Calculated properties

According to r2SCAN, Mg3(BO3)(OH)3 in P63/m has a gap slope with pressure of 48.1 meV/GPa, a calculated gap slope with log volume of -5.44 eV, a calculated least direct gap slope with log volume of -5.58 eV and a hydrostatic bulk modulus of 113 GPa. According to r2SCAN+rVV10, Sr6Te5 in C2/m, no. 12 has a gap slope with pressure of -18.5 meV/GPa, a calculated gap slope with log volume of 0.57 eV, a calculated least direct gap slope with log volume of 0.66 eV and a hydrostatic bulk modulus of 30.8 GPa. According to r2SCAN, Ba2YCu2InO7 in P4/mmm has a gap slope with pressure of 1.2 meV/GPa, a calculated gap slope with log volume of -0.14 eV, a calculated least direct gap slope with log volume of -1.99 eV, a log moment slope with log volume of 0.14 and a hydrostatic bulk modulus of 112 GPa. At the r2SCAN+rVV10 level, C6H10O6 in C2, no. 5 shows a gap slope with pressure of -101 meV/GPa, a calculated gap slope with log volume of 1.60 eV, a calculated least direct gap slope with log volume of 1.53 eV and a hydrostatic bulk modulus of 15.8 GPa. According to r2SCAN, double perovskite calcium magnesium tungstate has a gap slope with pressure of 11.5 meV/GPa, a calculated gap slope with log volume of -1.73 eV, a calculated least direct gap slope with log volume of -0.84 eV and a hydrostatic bulk modulus of 150 GPa. At the r2SCAN+rVV10 level, C14H12N2O4Pb in P-1 shows a gap slope with pressure of -65.1 meV/GPa, a calculated gap slope with log volume of 0.99 eV, a calculated least direct gap slope with log volume of 1.06 eV and a hydrostatic bulk modulus of 15.2 GPa. According to r2SCAN, CoGaS7Sm3 in P6_3, no. 173 (remark: 4f levels left out; 4f moments left out) has a gap slope with pressure of -48.8 meV/GPa, a calculated gap slope with log volume of 3.14 eV, a calculated least direct gap slope with log volume of 3.14 eV, a log moment slope with log volume of -0.02 and a hydrostatic bulk modulus of 64.4 GPa. According to r2SCAN, CoS3Sb in Pnma, no. 62 has a gap slope with pressure of -54.2 meV/GPa, a calculated gap slope with log volume of 2.46 eV, a calculated least direct gap slope with log volume of 2.26 eV and a hydrostatic bulk modulus of 45.5 GPa. According to r2SCAN+rVV10, Hg3Te4Tl2 in C2/c, no. 15 has a gap slope with pressure of -108 meV/GPa, a calculated gap slope with log volume of 2.50 eV, a calculated least direct gap slope with log volume of 2.50 eV and a hydrostatic bulk modulus of 23.2 GPa. At the r2SCAN level, Ag6F8Sr in R-3, no. 148 shows a gap slope with pressure of 1.0 meV/GPa, a calculated gap slope with log volume of -0.06 eV, a calculated least direct gap slope with log volume of -0.62 eV and a hydrostatic bulk modulus of 60.6 GPa. At the r2SCAN level, AgCaF6Sc in P4_2nm, no. 102 shows a gap slope with pressure of -17.6 meV/GPa, a calculated gap slope with log volume of 1.23 eV, a calculated least direct gap slope with log volume of 1.12 eV and a hydrostatic bulk modulus of 69.8 GPa. According to r2SCAN+U, GaMnO5Y in Pbam, no. 55 has a gap slope with pressure of 28.9 meV/GPa, a calculated gap slope with log volume of -5.35 eV, a calculated least direct gap slope with log volume of -5.17 eV, a log moment slope with log volume of 0.37 and a hydrostatic bulk modulus of 185 GPa. At the r2SCAN level, Pt3Se8Ta2 in Pbam, no. 55 shows a gap slope with pressure of -44.8 meV/GPa, a calculated gap slope with log volume of 1.20 eV, a calculated least direct gap slope with log volume of 0.60 eV and a hydrostatic bulk modulus of 26.7 GPa. According to r2SCAN+rVV10, GeP2S6 in R3 has a gap slope with pressure of 27.9 meV/GPa, a calculated gap slope with log volume of -0.66 eV, a calculated least direct gap slope with log volume of 0.02 eV and a hydrostatic bulk modulus of 23.6 GPa. According to r2SCAN+rVV10, OTe2Y2 in Ibam, no. 72 has a gap slope with pressure of -54.1 meV/GPa, a calculated gap slope with log volume of 3.77 eV, a calculated least direct gap slope with log volume of 3.73 eV and a hydrostatic bulk modulus of 69.7 GPa. At the r2SCAN+rVV10 level, C6H14AgClN2O4 in P2_1/m, no. 11 shows a gap slope with pressure of 6.2 meV/GPa, a calculated gap slope with log volume of -0.10 eV, a calculated least direct gap slope with log volume of -0.67 eV and a hydrostatic bulk modulus of 16.0 GPa. At the r2SCAN+rVV10 level, C6H9ClCuN2O4 in P-1, no. 2 shows a gap slope with pressure of -46.8 meV/GPa, a calculated gap slope with log volume of 0.89 eV, a calculated least direct gap slope with log volume of 0.54 eV, a log moment slope with log volume of 0.05 and a hydrostatic bulk modulus of 19.0 GPa. According to r2SCAN+rVV10, Cu(IO3)2·2H2O in P21/c has a gap slope with pressure of -50.9 meV/GPa, a calculated gap slope with log volume of 1.69 eV, a calculated least direct gap slope with log volume of 1.69 eV, a log moment slope with log volume of 0.08 and a hydrostatic bulk modulus of 33.1 GPa. According to r2SCAN, CuSSmTe in Pbca, no. 61 (remark: 4f levels left out) has a gap slope with pressure of -23.7 meV/GPa, a calculated gap slope with log volume of 1.67 eV, a calculated least direct gap slope with log volume of 1.67 eV and a hydrostatic bulk modulus of 70.4 GPa. At the r2SCAN+rVV10 level, TbAl3Cl12 in P3112 (remark: 4f levels left out) shows a gap slope with pressure of -26.0 meV/GPa, a calculated gap slope with log volume of 0.22 eV, a calculated least direct gap slope with log volume of 0.22 eV and a hydrostatic bulk modulus of 8.4 GPa. According to r2SCAN, O8Sn3Sr2 in P6_3mc, no. 186 has a gap slope with pressure of 46.6 meV/GPa, a calculated gap slope with log volume of -4.88 eV, a calculated least direct gap slope with log volume of -4.93 eV and a hydrostatic bulk modulus of 105 GPa. According to r2SCAN+rVV10, Cl6Hg3S2Zr in P2_1/c, no. 14 has a gap slope with pressure of -23.7 meV/GPa, a calculated gap slope with log volume of 0.59 eV, a calculated least direct gap slope with log volume of -1.85 eV and a hydrostatic bulk modulus of 25.0 GPa. According to r2SCAN, ZnAlBS4 in I-4 has a gap slope with pressure of -22.7 meV/GPa, a calculated gap slope with log volume of 1.55 eV, a calculated least direct gap slope with log volume of 1.86 eV and a hydrostatic bulk modulus of 68.2 GPa. At the r2SCAN level, Ag3LiO2 in Ibam, no. 72 shows a gap slope with pressure of 13.4 meV/GPa, a calculated gap slope with log volume of -1.06 eV, a calculated least direct gap slope with log volume of -1.06 eV and a hydrostatic bulk modulus of 79.0 GPa.